Computed values

amorphous Ga-Zn oxide (Ga:Zn = 1:1), O atom (bonded to 2 Ga and 1 Zn; 3.93 Å from the defect) at an O vacancy (charge 0; the missing O was bonded to 1 Ga and 3 Zn; nearest metals Zn at 1.6 Å, Zn at 1.6 Å, Zn at 1.9 Å, Ga at 2.2 Å and Ga at 3.2 Å) by r²SCAN (remark: not checked against measurements; a learned potential made the glass; with the core hole its sign may differ) -> O 1s binding energy shift without final-state effects, relative to the O average in the defect-free film -0.18 eV, initial-state oxygen 1s core-electron binding energy minus that of the same atom without the defect 0.11 eV
non-crystalline Ga-Zn oxide of metal composition Ga:Zn = 5:1, O atom (bonded to 2 Ga and 2 Zn; to 3 Ga without the defect; 2.52 Å from the defect) at an O vacancy (charge +2; the missing O was bonded to 2 Ga and 1 Zn; nearest metals Zn at 2.2 Å, Ga at 2.4 Å, Ga at 2.9 Å, Zn at 3.3 Å and Ga at 3.3 Å) by r²SCAN (remark: not checked against measurements; a learned potential made the glass; includes a lasting rearrangement of the glass; without the cell's charged background, about 0.2 eV higher per unit of positive charge; with the core hole its sign may differ) -> O 1s binding energy shift without final-state effects, relative to the O average in the defect-free film -0.25 eV, initial-state oxygen 1s core-electron binding energy minus that of the same atom without the defect 0.07 eV